Computed values

| Crystal | Symmetry | Theory | Result |
|---|---|---|---|
| anatase TiO2 | - | an optimally tuned hybrid (PBE-based) | min. direct gap minus E_g (optimally tuned hybrid DFT) 0.34 eV; optimally tuned short-range exact-exchange fraction 20.6 %; second central moment of the Wannier function used in the tuning procedure 1.12 Å² |
| Ag2PbGeS4 | Ama2 | an optimally tuned hybrid (PBE-based, with a spin-orbit correction) | min. direct gap minus E_g (optimally tuned hybrid DFT) 0.07 eV |
| SrCu2GeSe4 | Ama2 | an optimally tuned hybrid (PBE-based, with a spin-orbit correction) | min. direct gap minus E_g (optimally tuned hybrid DFT) 0.13 eV |
| scheelite-type CaMoO4 | I41/a | an optimally tuned hybrid (PBE-based, with a spin-orbit correction) | min. direct gap minus E_g (optimally tuned hybrid DFT) 0.00 eV |
| Ba2Sc2O5 | Ima2 | an optimally tuned hybrid (PBE-based, with a spin-orbit correction) | min. direct gap minus E_g (optimally tuned hybrid DFT) 0.00 eV |
| Y3GaO6 | Cmc21 | an optimally tuned hybrid (PBE-based, with a spin-orbit correction) | min. direct gap minus E_g (optimally tuned hybrid DFT) 0.13 eV |
| defect chalcopyrite CdIn2Te4 | - | an optimally tuned hybrid (PBE-based, with a spin-orbit correction) | min. direct gap minus E_g (optimally tuned hybrid DFT) 0.00 eV |
| Cu2InAlTe4 | I-4 | an optimally tuned hybrid (PBE-based, with a spin-orbit correction) | min. direct gap minus E_g (optimally tuned hybrid DFT) 0.00 eV |
| Cu2InBSe4 | I-4 | an optimally tuned hybrid (PBE-based, with a spin-orbit correction) | min. direct gap minus E_g (optimally tuned hybrid DFT) 0.00 eV |
| orthorhombic ZnGeN2 | Pna21 | an optimally tuned hybrid (PBE-based, with a spin-orbit correction) | min. direct gap minus E_g (optimally tuned hybrid DFT) 0.00 eV |
| monoclinic Ga2O3 | - | an optimally tuned hybrid (PBE-based, with a spin-orbit correction) | min. direct gap minus E_g (optimally tuned hybrid DFT) 0.00 eV |
| orthorhombic LaLuO3 | - | an optimally tuned hybrid (PBE-based, with a spin-orbit correction) | min. direct gap minus E_g (optimally tuned hybrid DFT) 0.02 eV |